Computed values

| compound | system | functional | remark | log10(k/s⁻¹) from the adsorbed state at 250 °C |
|---|---|---|---|---|
| a-SiO2 with a surface OH coverage of 4.1 per nm² | reaction [C4H12NSi]* + Ru(acac)2(CO)2 → [C4H12NSi]Ru(acac)2(CO)* + CO (Ru(acac)2(CO)2 = bis(acetylacetonato)dicarbonylruthenium) at a full inhibitor layer of bis(dimethylamino)dimethylsilane (bound by SiMe2(NMe2)2 + H* → SiC4H12N* + C2H7N; 2.1 per nm²), less one molecule per cell,, surface cell area 1.45 nm², p = 10 Pa | transition-state theory on rev-vdW-DF2//r²SCAN+rVV10 | not checked against measurements; one patch of a glass that a learned potential made; the reference layer relaxed to a lower form; the slab has a lower form; with estimated vibrations | -10.8 |
| amorphous Si3N4 with 4.3 NH2 and 4.3 NH per nm² | reaction NH2* + toluidine → C7H8N* + NH3 (toluidine = p-toluidine), 1.16 nm² cell, gas at 10 Pa | transition-state theory on rev-vdW-DF2//r²SCAN+rVV10 | this method missed its lab check on sticking probabilities; crowded by its periodic images; its edge-sharing tetrahedra may be unusually reactive; one patch of a glass that a learned potential made; the slab has a lower form; with estimated vibrations | -4.2 |
| a-Al2O3 with a surface OH coverage of 7.2 per nm² | reaction SiMe3(OMe) → SiMe3* + OMe* (SiMe3(OMe) = methoxytrimethylsilane), surface cell area 1.11 nm², p = 10 Pa | transition-state theory on HSE06-D3(BJ)//r²SCAN+rVV10 | r2SCAN+rVV10 missed its lab check on sticking probabilities; one patch of a glass that a learned potential made; the slab has a lower form; with estimated vibrations | 2.2 |
| bare (0001) face of ruthenium | reaction Ru(tmm)(CO)3 → Ru(tmm)(CO)3* (between the inhibitors; Ru(tmm)(CO)3 = tricarbonyl(trimethylenemethane)ruthenium) at a full inhibitor layer of thiophene (bound by thiophene → C4H4S*; 2.5 per nm²), less one molecule per cell,, surface cell area 1.57 nm², p = 10 Pa | transition-state theory on rev-vdW-DF2//r²SCAN+rVV10 | not checked against measurements; from a constrained structure, not a true saddle; the top may be a constrained point on the way into the layer; with estimated vibrations | 10.0 |
| pristine (100) surface of TiN | reaction [C6H3N3]H* + RuO4 → [C6H3N3]ORuO2(OH)* at a full inhibitor layer of benzotriazole (bound by benzotriazole → C6H4N3* + ½ H2; 5.0 per nm²), less one molecule per cell,, surface cell area 1.78 nm², p = 10 Pa | transition-state theory on optB88-vdW//r²SCAN+rVV10 | not checked against measurements; the adsorbed precursor is ionized, so this holds only at about one per cell; with estimated vibrations | 2.4 |
| amorphous HfO2 with 6.7 OH per nm² | reaction HfCl4 → HfCl3* + Cl* at a full inhibitor layer of 2,2,6,6-tetramethyl-3,5-heptanedione (enol) (bound by Hthd + OH* → C11H19O2* + H2O; 1.7 per nm²), less one molecule per cell,, 1.19 nm² cell, gas at 10 Pa | transition-state theory on ωB97M-V//r²SCAN+rVV10 | not checked against measurements; one patch of a glass that a learned potential made; with estimated vibrations | 7.8 |
| bare (110) face of tungsten | reaction Hf(NMe2)4 → Hf(NMe2)3* + NMe2* (Hf(NMe2)4 = tetrakis(dimethylamido)hafnium) at a full inhibitor layer of methanethiol (bound by MeSH → CH3S* + ½ H2; 8.1 per nm²), surface cell area 1.48 nm², p = 10 Pa | transition-state theory on rev-vdW-DF2//r²SCAN+rVV10 | not checked against measurements; from a constrained structure, not a true saddle; with estimated vibrations | -43.1 |